First-principles data

Task: estimate the HSE12s result for the BeZn₂Se₂Te(112̄0) surface (No. 156) (6.0-Å-thick slab).
Answer: calculated E_g 2.7 eV

Q: What does TM give for a film, in (100) orientation, of La₂SnSe₅ (ca. 12 Å thick, in the ordered crystal's own setting, outermost Se sites occupied by S)?
A: The calculated E_g is 0.0 eV.

Task: estimate the HSE06 hybrid DFT result for the Sc₂RhPd(1 1 0) surface (No. 123) (6.8-Å-thick slab).
Answer: calculated E_g 0.0 eV

Q: What does rVV10 give for Hf2PSe2 (R-3m)?
A: The calculated E_g is 0.0 eV.

Q: What does HISS give for Fe₅Ir (No. 123)?
A: The calculated E_g is 0.0 eV.

Task: estimate the HSEsol result for the Ca₂ZrO₄(0 1 0) surface (No. 55) (14.7-Å-thick slab).
Answer: calculated E_g 4.8 eV

Task: estimate the sX-LDA result for the CaAlAsO(112̄0) surface (No. 186) (3.9-Å-thick slab).
Answer: calculated E_g 2.5 eV

Q: What does DFT (PBEsol) give for the (010) surface of Zn3SeTe2 (Cc) (6.3 Å film)?
A: The calculated E_g is 1.5 eV.

Task: estimate the r2SCAN+rVV10 result for MgScHfFe (No. 99).
Answer: calculated E_g 0.0 eV

Task: estimate the DFT (PBEsol) result for Zr₄Ti₄Cu₃Ag (No. 8).
Answer: calculated E_g 0.0 eV

Q: What does HISS give for the (100) surface of FePd3Cu (Cmcm) (7.8 Å film)?
A: The calculated E_g is 0.0 eV.

Task: estimate the HSE06 hybrid DFT result for the Ni₂AlP(0 1 0) surface (No. 14) (13.6-Å-thick slab).
Answer: calculated E_g 0.0 eV

Q: What does r2SCAN meta-GGA give for the CaAl₂Te₄(1 0 0) surface (No. 97) (4.0-Å-thick slab)?
A: The calculated E_g is 2.4 eV.

Task: estimate the HISS result for CuCo₂As₂O₈ (No. 2).
Answer: calculated E_g 4.3 eV

Q: What does r2SCAN+SOC give for the Nb₂VAu(1 1 0) surface (No. 123) (4.6-Å-thick slab)?
A: The calculated E_g is 0.0 eV.

Q: What does r2SCAN meta-GGA give for MgZrSc₅Sn (No. 38)?
A: The calculated E_g is 0.0 eV.